First-principles data

| Crystal | Case | Method | Remark | Result |
|---|---|---|---|---|
| an O vacancy near the interface of HfO2 on GaN(0001) | 3.7 Å into the amorphous HfO2 from interface 1, the Ga face, (0001), of GaN against HfO2, at a site bonded to 3 Hf | HSE06 | one site in one model; one charge is only metastable; the glass itself may hold the carrier; includes a wider rearrangement of the stack; not converged with the cell's size; a lower structure may be missing; this method missed its lab check | defect transition level above the valence band of GaN for charge +1 → +2, without lattice relaxation after the transition 2.38 eV; lattice relaxation energy following the vertical +1 → +2 transition 1.34 eV; mass-weighted distortion ΔQ (+2/+1) 5.8 amu^½ Å |
| vacancy on the Ga site near the interface of SiO₂ on both polar surfaces of GaN | in GaN, 3.9 Å from interface 2 (GaN (0001̄), N face, against SiO₂), 4 N neighbours | HSE06 | one site in one model; the defect moves or rebonds away from this site; not converged with the cell's size; an unsure charge correction; this method missed its lab check | defect transition level above the valence band of GaN for charge +4 → +3, without lattice relaxation after the transition 0.83 eV; lattice relaxation energy following the vertical +4 → +3 transition 0.68 eV; mass-weighted distortion ΔQ (+4/+3) 2.5 amu^½ Å |
| nitrogen vacancy near the Si₃N₄/GaN(11̄00) interface | GaN side of interface 2, d = 0.5 Å, NN = 3 Ga + 1 Si | HSE06 | one site in one model; a metastable level; includes a wider rearrangement of the stack; involves a charge at which the stack's own anions bond to each other; not converged with the cell's size; this method missed its lab check | defect transition level above the valence band of GaN for charge +3 → +2, without lattice relaxation after the transition 2.62 eV; lattice relaxation energy following the vertical +3 → +2 transition 0.87 eV; defect transition level above the valence band of GaN for charge +2 → +3, without lattice relaxation after the transition 0.99 eV; lattice relaxation energy following the vertical +2 → +3 transition 0.76 eV; mass-weighted distortion ΔQ (+3/+2) 3.3 amu^½ Å |